Simulation summary

MnAu2Ag6(001) slab [C2/m, no. 12], 12.1-Å-thick slab by r²SCAN => work function 4.25 eV
WRh5(10-10) slab [P-62m, no. 189], 16.3-Å-thick slab by rMS-RPBEl (remark: doubtful: it includes the strain energy of another functional's geometry) => surface formation energy 2.79 J/m^2